First-principles data

Q: What does PBEsol give for alpha-quartz SiO2 (space group P3221)?
A: The energy relative to the P41212 phase is 1.51 meV/atom.